{"compound": "P1 Te2 Ti2", "space_group": "R-3m", "method": "r2SCAN+rVV10", "density [g/cm³]": 5.73, "energy above competing phases [meV/atom]": -11, "cohesive energy [eV/atom]": 4.72, "states at Fermi level [per eV per atom]": 0.40}
{"compound": "yttrium carbide (Y8C5)", "space_group": "C2/m", "method": "r2SCAN meta-GGA", "density [g/cm³]": 4.71, "cohesive energy [eV/atom]": 5.84}
{"compound": "scandium aluminum fluoride (ScAlF6)", "space_group": "Fm-3m", "method": "r2SCAN meta-GGA", "density [g/cm³]": 2.78, "energy above competing phases [meV/atom]": -2, "cohesive energy [eV/atom]": 5.68}
{"compound": "thorium technetium boride (ThTc3B2)", "space_group": "P6/mmm", "method": "r2SCAN meta-GGA", "density [g/cm³]": 10.73, "energy above competing phases [meV/atom]": 79, "cohesive energy [eV/atom]": 6.50, "states at Fermi level [per eV per atom]": 0.85}
{"compound": "sodium zirconium selenide (Na2ZrSe2)", "space_group": "P-3m1", "method": "r2SCAN+rVV10", "density [g/cm³]": 3.81, "energy above competing phases [meV/atom]": 191, "cohesive energy [eV/atom]": 3.93, "states at Fermi level [per eV per atom]": 0.43}
{"compound": "In1 Li1 S1 Se1", "space_group": "P-3m1", "method": "r2SCAN+rVV10", "density [g/cm³]": 4.03, "energy above competing phases [meV/atom]": 63, "cohesive energy [eV/atom]": 3.52}
{"compound": "In5 N4 Ni13 Pd4 Zn2", "space_group": "P4/mmm", "method": "r2SCAN meta-GGA", "density [g/cm³]": 9.46, "energy above competing phases [meV/atom]": 36, "cohesive energy [eV/atom]": 4.19, "states at Fermi level [per eV per atom]": 0.39}
{"compound": "NaCu3Zr2O6", "space_group": "C2/m", "method": "r2SCAN meta-GGA", "density [g/cm³]": 4.95, "energy above competing phases [meV/atom]": 44, "cohesive energy [eV/atom]": 5.69}
{"compound": "In4 Se5 Te1", "space_group": "Imma", "method": "r2SCAN+rVV10", "density [g/cm³]": 5.87, "energy above competing phases [meV/atom]": 8, "cohesive energy [eV/atom]": 3.28}
{"compound": "La3SmNi4 intermetallic", "space_group": "P3m1", "method": "r2SCAN meta-GGA", "density [g/cm³]": 6.53, "energy above competing phases [meV/atom]": 36, "states at Fermi level [per eV per atom]": 1.10}
{"compound": "Hf8Cd2Al2N5", "space_group": "P3m1", "method": "DFT (PBEsol)", "density [g/cm³]": 11.59, "energy above competing phases [meV/atom]": 11, "states at Fermi level [per eV per atom]": 0.34}
{"compound": "cesium tin oxide (Cs2Sn2O3)", "space_group": "I213", "method": "r2SCAN meta-GGA", "density [g/cm³]": 5.00, "energy above competing phases [meV/atom]": 10, "cohesive energy [eV/atom]": 3.91, "experiment": "Cs2Sn2O3 (orthorhombic, Pnma): density = 4.84 g/cm³"}